r2SCAN run on MgWIr2 [#123] finished: reflectance (λ = 450 nm) = 55 %, reflectance (λ = 550 nm) = 60 %, reflectance (λ = 633 nm) = 62 %, reflectance (λ = 650 nm) = 62 %
r2SCAN run on Sr2Ni2AsP [#187] finished: Sr 4d projected DOS at the Fermi level (states/eV per Sr atom) = 0.25, Ni 3d projected DOS at the Fermi level (states/eV per Ni atom) = 1.17, As 4s projected DOS at the Fermi level (states/eV per As atom) = 0.018, As 4p projected DOS at the Fermi level (states/eV per As atom) = 0.59, P 3p projected DOS at the Fermi level (states/eV per P atom) = 0.52
r2SCAN run on La2Zn2Ge [#12] finished: Bader partial charge averaged over La sites = 1.35 e, Bader partial charge averaged over Zn sites = -0.72 e, Bader partial charge averaged over Ge sites = -1.27 e
r2SCAN run on ScTiCoRh [#99] finished: reflectance (λ = 450 nm) = 49 %, reflectance (λ = 550 nm) = 46 %, reflectance (λ = 633 nm) = 46 %, reflectance (λ = 650 nm) = 46 %
r2SCAN run on Ra2Ca(BO3)2 [#12] finished: number of electrons in occupied 2p states per B atom = 1.1, B 2p-band center vs. VBM (occupied states) = -3.80 eV, number of electrons in occupied 2p states per O atom = 5.2, O 2p-band center vs. VBM (occupied states) = -2.17 eV
r²SCAN+rVV10 run on CHCuN7 [P212121] finished: ⟨V_Bader⟩(Cu) = 10.8 Å³, ⟨V_Bader⟩(C) = 8.7 Å³, ⟨V_Bader⟩(N) = 12.9 Å³, ⟨V_Bader⟩(H) = 6.9 Å³
r2SCAN run on CrMnCoGe [F-43m] finished: Cr 3d projected DOS at the Fermi level (states/eV per Cr atom) = 0.48, Mn 3d projected DOS at the Fermi level (states/eV per Mn atom) = 0.061, Co 3d projected DOS at the Fermi level (states/eV per Co atom) = 0.30, Ge 4s projected DOS at the Fermi level (states/eV per Ge atom) = 0.014, Ge 4p projected DOS at the Fermi level (states/eV per Ge atom) = 0.11
r2SCAN run on Y2Ni6SiB [R-3m] finished: imaginary part of the interband dielectric function at 0.5 eV = 63, imaginary part of the interband dielectric function at 0.75 eV = 68, imaginary part of the interband dielectric function at 1 eV = 58, imaginary part of the interband dielectric function at 1.25 eV = 37, imaginary part of the interband dielectric function at 1.5 eV = 26, imaginary part of the interband dielectric function at 2 eV = 14